Simulation summary

Task: estimate the N12 result for triclinic C₇H₇NO₃S [No. 2] (remark: doubtful).
Answer: hole conductivity effective mass (directional harmonic mean) 4.681 m0

Q: What does optPBE-vdW give for monoclinic SnGeSSe₃ [No. 11] ((100) biaxial strain, ε = +3%)?
A: The E_strained − E_unstrained is 15.40 meV/atom and the ⟨σ∥⟩ (tension positive) is 3.094 GPa.